crystal	case	method	Ir-C bond length in the first product (bond formed by the reaction) [angstrom]	Mayer bond index for the Ir-C bond formed in the first product	Hirshfeld partial charge on the Ir atom of the first product [e]	newly formed Al–N bond distance in product 2 [angstrom]	Mayer bond order of the new Al-N bond in the second product	Hirshfeld charge on Al in the second product [e]
gas-phase ligand exchange Ir(Me-amd)(CO)2 + Al(CH3)3 → Ir(CH3)(CO)2 + Al(Me-amd)(CH3)2	Me-amd: N,N'-dimethylacetamidinate	ωB97X-D3(BJ)	2.06	0.90	0.12	1.94	1.28	0.49